DFT results

formula, symmetry, case, method, remark, result, measured
Ba8BO15, #8, -, r²SCAN, -, largest atomic spin magnetic moment 0.080 Bohr magnetons, -
niobium iron germanide (NbFeGe), #62, "(0 1 0) facet, slab thickness = 7.6 Å", r2SCAN+rVV10, -, vacuum work function 4.52 eV, -
Hf2ZrS4Se2, #5, "nanosheet, layer number N = 1", r2SCAN+D3(BJ), -, enthalpy of formation -1.70 eV atom⁻¹, -
delta-Pd2Al3, -, "substitutional beryllium on the palladium site, 1-in-18 replacement", PBEsol, -, ΔE_sub 2.15 eV, -
Cu5P2, Ibam, "(110) surface, 10.2 Å film", HSE06, -, density of states N(E) averaged over approximately EF ± 0.2 eV 0.316 states/eV per atom, -
La2Zn7Ga intermetallic, #115, "neutral zinc vacancy (site 2 of 5), 30 atoms per supercell, pure elements as reference", HSE06, doubtful: it includes the strain energy of another functional's geometry, formation energy E_f 1.08 eV, -
rubidium gold cadmium sulfide (RbAuCdS2), #54, "(0 0 1) facet, slab thickness = 3.5 Å", vdW-DF3-opt1, -, calculated Eg 1.69 eV, bulk RbAuCdS2 (orthorhombic): band gap 2.81 eV
BaMg6Al2 intermetallic, #123, "substitutional gold on the magnesium site (14-fold site), 4.17% Au substitution", HSEsol, -, density of states N(E) averaged over approximately EF ± 0.4 eV 0.354 states/eV per atom, -
RuCu3Al8, Pm-3m, "neutral Al vacancy, 24-atom cell", HSE06, -, density of states N(E) averaged over approximately EF ± 0.4 eV 0.350 states/eV per atom, -
TaMnIrRh intermetallic, #119, "neutral iridium on the manganese site, periodic cell with 32 atoms", PBEsol+DMFT, -, largest paramagnetic-state d-shell local moment at long times 3.413 Bohr magnetons; largest instantaneous d-shell magnetic moment 3.612 Bohr magnetons, -
W2MoS4Te2, #8, "nanosheet, N = 2 layers", LDA, -, reciprocal of the direction-averaged inverse hole effective mass 2.174 mₑ, -
In3GaAl2P3Sb2As, R3, -, PET-OMat-S (machine-learned potential), -, enthalpy of formation -0.18 eV atom⁻¹, -